Calculated properties

| Compound | Case | Method | Remark | Bader charge on Ge in the ground state [e] | Atoms-in-molecules (AIM) charge on Ge with the core vacancy present and its charge counted [e] |
|---|---|---|---|---|---|
| clean Ge(100)-p(2×2) with buckled dimers | surface Ge atom (bonded to 3 Ge, and to N of the adsorbate; 0.6 Å below the adsorbate-free surface's top heavy atom; one of 2 alike) beside intact adsorbed HfCp(NMe2)3, surface concentration Γ = 0.78 nm⁻² | r2SCAN on r2SCAN+rVV10 geometries | partly dissociated, with a bond stretched by over 18% | 0.34 | 0.12 |